Relaxed structures from a DFT study of the reaction Sn (adatom) + Al (top layer) → Sn (top layer) + Al (adatom) (incorporation of an adatom) on clean AlAs(110)

They can include metastable forms, forms that only their symmetry keeps from distorting, and reference structures, such as a clean host or a free molecule. Many lattices were held, and may come from another functional. Learned potentials proposed many of the starting structures, and made any amorphous part.

A slab (30 Al, 30 As, 12 H and 1 Sn atoms), relaxed in r2SCAN+rVV10 with the first 24 atoms held:
73
Lattice="12.0183 0 0 0 11.331 0 0 0 25" pbc="T T F"
H 0 0.912 6
H 4.006 0.912 6
H 8.012 0.912 6
H 2.003 3.366 6.041
H 6.009 3.366 6.041
H 10.015 3.366 6.041
H 0 6.578 6
H 4.006 6.578 6
H 8.012 6.578 6
H 2.003 9.031 6.041
H 6.009 9.031 6.041
H 10.015 9.031 6.041
Al 0 0 7.29
Al 4.006 0 7.29
Al 8.012 0 7.29
As 2.003 4.249 7.29
As 6.009 4.249 7.29
As 10.015 4.249 7.29
Al 0 5.665 7.29
Al 4.006 5.665 7.29
Al 8.012 5.665 7.29
As 2.003 9.915 7.29
As 6.009 9.915 7.29
As 10.015 9.915 7.29
Al 10.015 2.751 9.249
As 0.004 1.343 9.32
As 3.998 1.345 9.321
As 8.012 1.339 9.312
Al 2.002 2.767 9.272
Al 6.007 2.755 9.26
As 0.008 7.009 9.321
As 4 6.995 9.332
As 8.008 7.031 9.299
Al 2.011 8.425 9.268
Al 5.986 8.424 9.265
Al 10.027 8.421 9.263
As 10.015 4.194 11.248
Al 8.018 11.177 11.236
As 2.002 4.163 11.308
As 6.006 4.188 11.267
Al 0.012 5.6 11.308
Al 3.995 5.6 11.344
Al 8.005 5.617 11.268
As 2.001 9.793 11.317
As 5.984 9.817 11.291
As 10.041 9.796 11.3
Al 0.011 11.239 11.291
Al 3.99 11.251 11.298
As 8.013 1.291 13.194
Al 10 2.72 13.209
As 7.985 7.122 13.234
As 0.018 1.352 13.29
As 4.006 1.367 13.302
Al 6.034 2.75 13.26
Al 2.014 2.808 13.384
As 4.024 6.961 13.366
As 11.993 6.978 13.362
Al 2.033 8.398 13.398
Al 5.941 8.509 13.409
Al 10.021 8.493 13.426
Al 8.002 5.277 14.722
Al 0.09 5.083 14.881
Al 4.019 10.844 14.867
Al 12.014 10.832 14.859
Al 8.033 11.121 15.209
As 6.159 3.944 15.43
As 9.93 4.013 15.366
As 2.009 9.673 15.502
As 6.026 9.732 15.535
As 10.016 9.71 15.543
As 1.984 3.877 15.586
Sn 3.938 5.771 15.84
Al 8.021 2.291 15.965

A slab (30 Al, 30 As, 12 H and 1 Sn atoms), relaxed in r2SCAN+rVV10 with the first 24 atoms held:
73
Lattice="12.0183 0 0 0 11.331 0 0 0 25" pbc="T T F"
H 0 0.912 6
H 4.006 0.912 6
H 8.012 0.912 6
H 2.003 3.366 6.041
H 6.009 3.366 6.041
H 10.015 3.366 6.041
H 0 6.578 6
H 4.006 6.578 6
H 8.012 6.578 6
H 2.003 9.031 6.041
H 6.009 9.031 6.041
H 10.015 9.031 6.041
Al 0 0 7.29
Al 4.006 0 7.29
Al 8.012 0 7.29
As 2.003 4.249 7.29
As 6.009 4.249 7.29
As 10.015 4.249 7.29
Al 0 5.665 7.29
Al 4.006 5.665 7.29
Al 8.012 5.665 7.29
As 2.003 9.915 7.29
As 6.009 9.915 7.29
As 10.015 9.915 7.29
Al 1.999 2.75 9.249
As 4.007 1.342 9.311
As 8.023 1.341 9.322
As 12.007 1.342 9.321
Al 6.014 2.751 9.25
Al 10.015 2.769 9.271
As 4.007 7.014 9.313
As 8.019 7.009 9.326
As 12.012 7.009 9.325
Al 2 8.419 9.263
Al 6.013 8.42 9.263
Al 10.015 8.429 9.271
As 2 4.195 11.239
As 6.009 4.195 11.24
Al 4.006 11.188 11.239
As 10.014 4.164 11.313
Al 4.005 5.613 11.308
Al 8.016 5.602 11.319
Al 12.012 5.602 11.318
As 1.976 9.812 11.29
As 6.035 9.812 11.29
As 10.014 9.771 11.339
Al 8.028 11.238 11.293
Al 12 11.237 11.292
As 4.005 1.319 13.2
Al 2.036 2.785 13.234
Al 5.973 2.785 13.235
As 0.02 1.357 13.286
As 7.988 1.357 13.287
Al 10.014 2.737 13.347
As 4.004 7.065 13.257
As 0.047 6.972 13.383
As 7.961 6.973 13.383
Al 10.013 8.376 13.437
Al 2.041 8.503 13.404
Al 5.966 8.502 13.405
Al 8.044 5.069 14.903
Al 11.983 5.069 14.903
Al 0.012 10.835 14.853
Al 7.997 10.836 14.853
Al 4.004 11.139 15.201
As 2.117 4.024 15.375
As 5.893 4.023 15.377
As 2.018 9.727 15.532
As 5.989 9.728 15.531
As 10.013 9.686 15.51
As 10.013 3.86 15.561
Sn 4.006 6.017 15.724
Al 4.005 2.333 15.941

A slab (30 Al, 30 As, 12 H and 1 Sn atoms), relaxed in r2SCAN+rVV10 with the first 24 atoms held:
73
Lattice="12.0183 0 0 0 11.331 0 0 0 25" pbc="T T F"
H 0 0.912 6
H 4.006 0.912 6
H 8.012 0.912 6
H 2.003 3.366 6.041
H 6.009 3.366 6.041
H 10.015 3.366 6.041
H 0 6.578 6
H 4.006 6.578 6
H 8.012 6.578 6
H 2.003 9.031 6.041
H 6.009 9.031 6.041
H 10.015 9.031 6.041
Al 0 0 7.29
Al 4.006 0 7.29
Al 8.012 0 7.29
As 2.003 4.249 7.29
As 6.009 4.249 7.29
As 10.015 4.249 7.29
Al 0 5.665 7.29
Al 4.006 5.665 7.29
Al 8.012 5.665 7.29
As 2.003 9.915 7.29
As 6.009 9.915 7.29
As 10.015 9.915 7.29
Al 6.009 8.412 9.244
As 12.015 1.346 9.322
As 3.999 1.355 9.309
As 8.022 1.355 9.309
Al 1.995 2.763 9.273
Al 6.011 2.756 9.259
Al 10.021 2.77 9.275
As 0 7 9.325
As 4.002 7.005 9.316
As 8.017 7.005 9.321
Al 1.999 8.421 9.264
Al 10.02 8.422 9.267
As 6.015 9.88 11.225
As 1.998 4.141 11.319
As 6.01 4.141 11.28
As 10.019 4.141 11.324
Al 4.001 5.551 11.276
Al 8.016 5.56 11.289
Al 12.016 5.575 11.307
As 1.985 9.833 11.289
As 10.03 9.82 11.302
Al 3.979 11.263 11.279
Al 8.047 11.265 11.279
Al 12.015 11.286 11.322
As 4.007 7.009 13.214
Al 6.01 8.409 13.171
As 4.004 1.348 13.301
As 0.004 1.4 13.348
As 8.02 1.354 13.294
As 0.003 7.015 13.305
As 8.003 6.978 13.277
Al 2.016 8.43 13.336
Al 2.029 2.837 13.442
Al 6.009 2.788 13.353
Al 9.997 8.413 13.355
Al 9.999 2.838 13.456
Al 3.904 10.813 14.815
Al 8.111 10.827 14.809
Al 12.017 10.833 14.837
Al 12.002 5.206 14.923
Al 7.953 5.382 15.193
As 6.014 9.681 15.352
As 6.066 3.877 15.482
Sn 4.116 5.664 15.536
As 1.972 9.609 15.519
As 10.04 9.618 15.521
As 1.984 4.045 15.601
As 9.995 4.077 15.58
Al 6.319 7.253 16.286

A slab (30 Al, 30 As, 12 H and 1 Sn atoms), relaxed in r2SCAN+rVV10 with the first 24 atoms held:
73
Lattice="12.0183 0 0 0 11.331 0 0 0 25" pbc="T T F"
H 0 0.912 6
H 4.006 0.912 6
H 8.012 0.912 6
H 2.003 3.366 6.041
H 6.009 3.366 6.041
H 10.015 3.366 6.041
H 0 6.578 6
H 4.006 6.578 6
H 8.012 6.578 6
H 2.003 9.031 6.041
H 6.009 9.031 6.041
H 10.015 9.031 6.041
Al 0 0 7.29
Al 4.006 0 7.29
Al 8.012 0 7.29
As 2.003 4.249 7.29
As 6.009 4.249 7.29
As 10.015 4.249 7.29
Al 0 5.665 7.29
Al 4.006 5.665 7.29
Al 8.012 5.665 7.29
As 2.003 9.915 7.29
As 6.009 9.915 7.29
As 10.015 9.915 7.29
As 8.021 1.34 9.32
As 12.013 1.342 9.319
As 4.008 1.358 9.304
Al 1.995 2.759 9.269
Al 6.021 2.759 9.269
Al 10.016 2.763 9.269
As -0.001 7.008 9.321
As 4.007 7 9.312
As 8.014 7.008 9.322
Al 2.008 8.418 9.257
Al 6.005 8.419 9.258
Al 10.016 8.427 9.272
As 1.993 4.144 11.298
As 6.024 4.145 11.299
As 10.016 4.138 11.313
Al 4.008 5.54 11.265
Al 8.019 5.579 11.299
Al 12.015 5.577 11.296
As 2.001 9.84 11.269
As 6.013 9.84 11.27
As 10.015 9.815 11.314
Al 4.007 11.264 11.271
Al 8.018 11.257 11.303
Al 12.012 11.257 11.301
As 4.008 6.989 13.196
As 0.025 1.347 13.321
As 7.991 1.348 13.323
As 4.007 1.413 13.253
As 0.011 7.006 13.307
As 8.005 7.008 13.31
Al 2.036 8.407 13.28
Al 5.979 8.408 13.283
Al 2.007 2.839 13.415
Al 6.009 2.838 13.415
Al 10.018 2.761 13.398
Al 10.018 8.416 13.377
Al 8.032 10.803 14.842
Al 11.997 10.802 14.84
Al 4.007 10.906 14.768
Al 0.01 5.142 14.868
Al 8.009 5.143 14.869
As 2.058 9.654 15.436
As 5.955 9.654 15.442
As 10.019 3.994 15.516
As 10.015 9.622 15.539
As 1.986 3.996 15.563
As 6.033 3.995 15.563
Sn 4.011 5.779 15.577
Al 4 8.33 17.192

A slab (30 Al, 30 As, 12 H and 1 Sn atoms), relaxed in r2SCAN+rVV10 with the first 24 atoms held:
73
Lattice="12.0183 0 0 0 11.331 0 0 0 25" pbc="T T F"
H 0 0.912 6
H 4.006 0.912 6
H 8.012 0.912 6
H 2.003 3.366 6.041
H 6.009 3.366 6.041
H 10.015 3.366 6.041
H 0 6.578 6
H 4.006 6.578 6
H 8.012 6.578 6
H 2.003 9.031 6.041
H 6.009 9.031 6.041
H 10.015 9.031 6.041
Al 0 0 7.29
Al 4.006 0 7.29
Al 8.012 0 7.29
As 2.003 4.249 7.29
As 6.009 4.249 7.29
As 10.015 4.249 7.29
Al 0 5.665 7.29
Al 4.006 5.665 7.29
Al 8.012 5.665 7.29
As 2.003 9.915 7.29
As 6.009 9.915 7.29
As 10.015 9.915 7.29
Al 5.998 8.409 9.247
Al 10.019 8.407 9.247
As 0.005 1.346 9.32
As 3.998 1.347 9.321
As 8.015 1.37 9.292
Al 2.002 2.772 9.28
Al 5.996 2.765 9.271
Al 10.028 2.767 9.269
As 0.009 7.002 9.328
As 3.998 6.994 9.33
As 8.009 7.001 9.319
Al 2.009 8.424 9.267
As 6.014 9.862 11.238
Al 8.02 11.278 11.249
As 2.005 4.122 11.34
As 5.979 4.147 11.303
As 10.04 4.149 11.307
Al 8.006 5.518 11.256
Al 0.02 5.578 11.313
Al 3.99 5.582 11.332
As 2.001 9.825 11.303
As 10.017 9.84 11.251
Al 0.008 11.259 11.3
Al 3.996 11.266 11.305
As 7.998 1.473 13.19
As 7.995 6.962 13.24
Al 5.982 8.391 13.198
Al 9.998 8.379 13.226
As 12.004 1.325 13.34
As 0.006 6.998 13.333
As 4.017 6.968 13.325
Al 2.043 8.39 13.334
As 4.033 1.332 13.35
Al 10.029 2.836 13.425
Al 5.98 2.889 13.449
Al 2.018 2.793 13.47
Al 8.01 10.993 14.692
Al 0.028 5.121 14.914
Al 0.057 10.778 14.851
Al 3.926 10.786 14.864
Al 7.989 5.33 15.183
As 6.106 9.693 15.371
As 9.898 9.675 15.387
As 10.016 4.03 15.549
As 1.998 3.977 15.572
As 6.036 3.986 15.581
As 1.993 9.539 15.561
Sn 4.029 5.795 15.826
Al 7.949 7.879 15.988

A slab (30 Al, 30 As, 12 H and 1 Sn atoms), relaxed in r2SCAN+rVV10 with the first 24 atoms held:
73
Lattice="12.0183 0 0 0 11.331 0 0 0 25" pbc="T T F"
H 0 0.912 6
H 4.006 0.912 6
H 8.012 0.912 6
H 2.003 3.366 6.041
H 6.009 3.366 6.041
H 10.015 3.366 6.041
H 0 6.578 6
H 4.006 6.578 6
H 8.012 6.578 6
H 2.003 9.031 6.041
H 6.009 9.031 6.041
H 10.015 9.031 6.041
Al 0 0 7.29
Al 4.006 0 7.29
Al 8.012 0 7.29
As 2.003 4.249 7.29
As 6.009 4.249 7.29
As 10.015 4.249 7.29
Al 0 5.665 7.29
Al 4.006 5.665 7.29
Al 8.012 5.665 7.29
As 2.003 9.915 7.29
As 6.009 9.915 7.29
As 10.015 9.915 7.29
As 4.007 1.347 9.314
As 8.019 1.349 9.313
As 12.013 1.35 9.313
Al 2.002 2.757 9.259
Al 6.012 2.758 9.259
Al 10.015 2.767 9.268
As 4.007 7.005 9.321
As 8.014 7.008 9.322
As 12.017 7.008 9.321
Al 2.004 8.42 9.261
Al 6.009 8.42 9.261
Al 10.015 8.425 9.267
As 2 4.157 11.28
As 6.015 4.157 11.28
As 10.016 4.156 11.307
Al -0.001 5.587 11.301
Al 4.007 5.559 11.289
Al 8.015 5.587 11.303
As 1.989 9.834 11.276
As 6.022 9.834 11.276
As 10.014 9.812 11.304
Al 4.005 11.244 11.28
Al 8.022 11.258 11.287
Al 12.007 11.258 11.286
As 4.007 7.059 13.209
As 4.007 1.347 13.288
As 0.012 1.368 13.29
As 8.002 1.367 13.29
Al 2.026 2.79 13.337
Al 5.988 2.79 13.337
As 0.011 7.011 13.318
As 8.002 7.011 13.32
Al 2.009 8.466 13.344
Al 6.004 8.466 13.343
Al 10.016 2.774 13.376
Al 10.016 8.431 13.381
Al -0.001 10.84 14.827
Al 4.005 10.818 14.828
Al 8.012 10.84 14.828
Al 8.033 5.159 14.887
Al 11.999 5.161 14.887
As 2.035 4.044 15.426
As 5.981 4.038 15.428
As 10.017 3.966 15.536
As 1.998 9.664 15.499
As 6.012 9.664 15.499
As 10.016 9.678 15.503
Sn 4.014 6.032 15.653
Al 4.002 3.611 17.274
